First-principles data

crystal & system & method & remark & result \\
\hline
slab model of the orthorhombic Pca21 HfO2 (110) surface (free-standing, 8 cation layers) & polar axis ∥ c, biaxial strain ε = +1.5%, uncapped & r2SCAN+rVV10 & not checked against measurements; the k-mesh can miss a band edge & average ionization potential of the two surfaces 6.00 eV; electron affinity χ (two-surface average) 1.65 eV; calculated band gap (counting any surface states) 4.3 eV \\
freestanding ZrO2 membrane with (-111) faces and 3 cation layers, derived from the monoclinic P21/c polymorph & surface oxygen replaced by fluorine (2 F per O), 4 O exchanged per side per 44 Å² & r2SCAN+rVV10 & the same calculation in HSE06 missed its lab check; the k-mesh can miss a band edge & depth of the bulk valence band maximum below the average of the two surface vacuum levels 9.68 eV \\
a free-standing (001) film of 6 cation layers cut from antipolar orthorhombic (Pbca) Hf0.5Zr0.5O2 & indexed on a 10.0 × 5.2 × 5.1 Å cell, Hf and Zr in alternate planes, bare & one-shot HSE06 on r2SCAN+rVV10 orbitals and geometries & not checked against measurements; the k-mesh can miss a band edge & average ionization potential of the two surfaces 7.84 eV; electron affinity χ (two-surface average) 2.71 eV; calculated band gap (counting any surface states) 5.1 eV \\